| Compound | Space group | Case | Method | Result |
|---|---|---|---|---|
| PbCsBr2I | Amm2 | +3% axial strain in the [100] direction | HSE06@PBE | computed smallest valence-to-conduction band gap at the same k-point 1.994 eV |
| Al2Ba | Fd-3m | - | PW91 | lowest ω_opt(Γ) (< 0 if imaginary) 97.84 cm⁻¹ |
| Ga2TeSe | R3m | - | revPBE+D3 | atomic volume 28.7 Å³ per atom |
| Heusler AlRu2Ta | - | - | WC | density of electronic states g(E) within roughly 0.2 eV on either side of the Fermi level 0.033 states/eV per atom |